First-principles data

diamond cubic silicon, zinc in an interstitial position, charge +1, spin 1/2, about Td symmetry, nucleus: Si with 4 Si at 2.35 to 2.36 Å, 9.73 Å from the atom with the most spin, mean of 12 alike
functional: PBEsol on HSE06 geometries
remark: probably depends on the cell's size; the isotropic part lacks core polarization
Fermi-contact hyperfine coupling a for silicon-29: -2.90 MHz
axial component b of the ²⁹Si hyperfine tensor (A∥ = a + 2b): -0.30 MHz